DFT results

cubic Hf₃N₄ | HSE06+D3 | elastic stiffness c33: 499 GPa | elastic stiffness c44: 155 GPa | elastic stiffness c66: 155 GPa
rock-salt BaO (space group Fm-3m) | vdW-DF2 | elastic stiffness c33: 115 GPa | elastic stiffness c44: 36.0 GPa | elastic stiffness c66: 36.0 GPa; vs experiment: C44 34 GPa (NaCl structure)
η-Ni₃Ti (space group P6₃/mmc) | HSE06+D3 | elastic stiffness c33: 446 GPa | elastic stiffness c44: 105 GPa | elastic stiffness c66: 132 GPa
wurtzite CuH | PBE0 | elastic stiffness c33: 156 GPa | elastic stiffness c44: 39.9 GPa | elastic stiffness c66: 36.8 GPa